compound & symmetry & case & theory & remark & result \\
\hline
Sn$_2$Pb$_3$Se$_5$S & #12 & - & MS-PBEl & doubtful: it includes the strain energy of another functional's geometry & E$_{form}$ -0.35 eV atom⁻¹ \\
Nb3Te4 & P63/m & I substituting for Te (6-fold site), 1 in 16 & optB88-vdW & doubtful: it includes the strain energy of another functional's geometry & substitutional energy 0.33 eV \\
Ba$_2$Ca$_3$Ag$_2$ & #12 & (001) surface, 8.8 Å thick film & rev-vdW-DF2 & - & WF 2.63 eV \\
RbGdO2 & R-3m & (11-20) surface, 3.5 Å film & HISS & - & CBM depth below vacuum 1.02 eV \\
Au4In3Sb & Cm & - & PET-OMat-S (machine-learned potential) & - & Hill shear modulus 16.82 GPa; Hill-averaged Young's modulus 46.55 GPa; highest Γ-point phonon frequency of the simulation cell 135.4 1/cm; ν$_{VRH}$ 0.384; polycrystalline longitudinal elastic wave velocity v$_l$ 2.781 km s⁻¹; isotropic aggregate V$_S$ 1.208 km s⁻¹ \\
KHgSe & #12 & (001) surface, 14.5 Å thick film & DFT (r2SCAN) & - & surface energy 0.17 J m-2 \\
Nb6WPd & I4/mmm & - & DFT (r2SCAN) & - & density of states within about 0.2 eV of the Fermi energy 0.723 states/eV per atom \\
ZrNbCGe & P-3m1 & (11-20) surface, 6.5 Å film & DFT (r2SCAN) & - & nearest-neighbor distance averaged over all atoms 2.277 Å; slab thickness between the outermost nuclei 5.075 Å; smallest interatomic separation 2.098 Å \\
Li$_3$As & #194 & (0001) surface, 7.8 Å thick film & PET-MAD-S 1.6+D3(BJ) (machine-learned potential) & - & surface energy 0.69 J m-2 \\
Ba$_2$Ag$_3$ZnAl$_4$ & #115 & neutral $\mathrm{Va_{Ba}}$ center, 40-atom cell, chemical potentials of the pure elements & PET-MAD-S 1.6 (machine-learned potential) & - & defect formation energy 3.40 eV \\
Na2LiWO3F3 & R3 & - & WC & doubtful: it includes the strain energy of another functional's geometry & excess enthalpy over a mechanical mixture of R3 Na$_3$WO$_3$F$_3$ and R3 Li$_3$WO$_3$F$_3$ 8.018 meV per atom \\
Zr$_5$Te$_6$ & #164 & - & DFT-PBEsol & - & density of states within about 0.4 eV of the Fermi energy 0.588 states/eV per atom \\
La$_2$HfZrPt$_2$ & #15 & - & hybrid DFT (HSE06) & - & density of states within about 0.4 eV of the Fermi energy 0.716 states/eV per atom \\
La$_3$Cu$_3$Bi$_4$ & #220 & $\mathrm{Se_{Bi}}$ center, 1 in every 16 substituted & SevenNet-0+D3(BJ) (machine-learned potential) & - & substitutional energy -0.94 eV \\
CuAsSe2 & Pnma & Mn substituting for Cu, 25% Mn & DFT (LDA) & doubtful: the moment doesn't fit the electron count, so bands are partly filled on this k-mesh & total spin moment per cell 4.162 μ_B; maximum spin magnetic moment on a single atom 3.568 μ_B \\
Y$_2$ZrIr$_3$ & #194 & (10-10) surface, 14.6 Å thick film & r2SCAN+SOC & - & calculated band-gap energy 0.00 eV \\